Simulation summary

According to PBE0-D3(BJ)/SMD//B3LYP-D4 with no outer waters, the aqueous half-reaction [Ni(OH)3(H2O)3] + H⁺ + e⁻ ⇌ [Ni(OH)2(H2O)4] (remark: the same calculation in ωB97M-V/SMD missed its lab check; the method's mean absolute error on like measurements is 0.38 V) has an E⁰ vs. standard hydrogen electrode of 1.73 V. According to ωB97M-V/SMD//B3LYP-D4 with no outer waters and a literature proton hydration energy, the aqueous half-reaction [Sn(OH)(H2O)5]³⁺ + 2 e⁻ ⇌ [Sn(OH)(H2O)3]⁺ + 2 H2O (remark: this method missed its lab check; the method's mean absolute error on like measurements is 0.49 V) has an E⁰ vs. standard hydrogen electrode of 1.04 V. At the PBE0-D3(BJ)/SMD//B3LYP-D4 with no outer waters and a literature proton hydration energy level, the aqueous half-reaction [CoF2(H2O)4]⁺ + e⁻ ⇌ [CoF2(H2O)4] (remark: the same calculation in ωB97M-V/SMD missed its lab check; the method's mean absolute error on like measurements is 0.38 V) shows an E⁰ vs. standard hydrogen electrode of 1.86 V. At the ωB97M-V/C-PCM//B3LYP-D4 with no outer waters level, the aqueous half-reaction [TiO(H2O)5]²⁺ + H⁺ + e⁻ ⇌ [Ti(OH)(H2O)5]²⁺ (remark: the same calculation in ωB97M-V/SMD missed its lab check) shows an E⁰ vs. standard hydrogen electrode of 0.47 V. According to r2SCAN-D4/SMD//B3LYP-D4 with no outer waters and a literature proton hydration energy, the single-electron reduction of the [FeF2(H2O)4]⁺ cation to its neutral form in water (remark: the same calculation in ωB97M-V/SMD missed its lab check; the method's mean absolute error on like measurements is 0.26 V) has an E⁰ vs. standard hydrogen electrode of 0.01 V. According to ωB97M-V/SMD//B3LYP-D4 with no outer waters and a literature proton hydration energy, the aqueous half-reaction [VOCl(H2O)4]⁺ + e⁻ ⇌ [VCl(OH)2(H2O)3] (remark: this method missed its lab check; the method's mean absolute error on like measurements is 0.49 V) has an E⁰ vs. standard hydrogen electrode of 0.50 V. According to r2SCAN-D4/SMD//B3LYP-D4 with 12 explicit outer waters, the aqueous half-reaction [RuF3(OH)2(H2O)]⁻ + H⁺ + e⁻ ⇌ [RuF3(OH)(H2O)2]⁻ (remark: the method's mean absolute error on like measurements is 0.30 V) has an E⁰ vs. standard hydrogen electrode of 0.22 V. At the LC-ωPBE-D3(BJ)/SMD//B3LYP-D4 with no outer waters level, the aqueous half-reaction [RuOF3(OH)(H2O)] + 2 H⁺ + 2 e⁻ ⇌ [RuF3(OH)(H2O)2] (remark: the same calculation in ωB97M-V/SMD missed its lab check; the method's mean absolute error on like measurements is 0.44 V) shows an E⁰ vs. standard hydrogen electrode of 1.85 V. At the LC-ωPBE-D3(BJ)/SMD//B3LYP-D4 with no outer waters level, the aqueous half-reaction [MoCl2(OH)3(H2O)]⁻ + H⁺ + e⁻ ⇌ [MoCl2(OH)2(H2O)2]⁻ (remark: the same calculation in ωB97M-V/SMD missed its lab check; the method's mean absolute error on like measurements is 0.44 V) shows an E⁰ vs. standard hydrogen electrode of -0.24 V. According to PBE0-D3(BJ)/SMD//B3LYP-D4 with 12 explicit outer waters, the reduction half-reaction [RuF(OH)2(H2O)3]⁺ + H⁺ + e⁻ ⇌ [RuF(OH)(H2O)4]⁺ in aqueous solution (remark: the method's mean absolute error on like measurements is 0.19 V) has an E⁰ vs. standard hydrogen electrode of 0.87 V. At the ωB97M-V/C-PCM//B3LYP-D4 with no outer waters level, the electrode reaction [Ge(OH)5]⁻ + 2 H⁺ + 2 e⁻ = [Ge(OH)3]⁻ + 2 H2O in water (remark: the same calculation in ωB97M-V/SMD missed its lab check) shows an E⁰ vs. standard hydrogen electrode of -0.15 V. According to LC-ωPBE-D3(BJ)/SMD//B3LYP-D4 with no outer waters and a literature proton hydration energy, the aqueous half-reaction [CeCl(H2O)7]³⁺ + e⁻ ⇌ [CeCl(H2O)7]²⁺ (remark: the same calculation in ωB97M-V/SMD missed its lab check; the method's mean absolute error on like measurements is 0.44 V) has an E⁰ vs. standard hydrogen electrode of 2.98 V. At the LC-ωPBE-D3(BJ)/SMD//B3LYP-D4 with no outer waters and a literature proton hydration energy level, the aqueous half-reaction [CoF(H2O)5]²⁺ + e⁻ ⇌ [CoF(H2O)5]⁺ (remark: the same calculation in ωB97M-V/SMD missed its lab check; the method's mean absolute error on like measurements is 0.44 V) shows an E⁰ vs. standard hydrogen electrode of 2.23 V. According to r2SCAN-D4/SMD//B3LYP-D4 with 12 explicit outer waters, the aqueous half-reaction [Ti(OH)4(H2O)2] + H⁺ + e⁻ ⇌ [Ti(OH)3(H2O)3] (remark: the method's mean absolute error on like measurements is 0.30 V) has an E⁰ vs. standard hydrogen electrode of -0.63 V. According to ωB97M-V/SMD//B3LYP-D4 with no outer waters and a literature proton hydration energy, the aqueous half-reaction [MoF(OH)3(H2O)2] + e⁻ ⇌ [MoF(OH)3(H2O)2]⁻ (remark: this method missed its lab check; the method's mean absolute error on like measurements is 0.49 V) has an E⁰ vs. standard hydrogen electrode of -0.84 V. According to r2SCAN-D4/SMD//B3LYP-D4 with no outer waters and a literature proton hydration energy, the aqueous half-reaction [Ru(C3H4N2)(H2O)5]³⁺ + e⁻ ⇌ [Ru(C3H4N2)(H2O)5]²⁺ (ligand, in any protonation state: imidazole) (remark: the same calculation in ωB97M-V/SMD missed its lab check; the method's mean absolute error on like measurements is 0.26 V) has an E⁰ vs. standard hydrogen electrode of 0.42 V.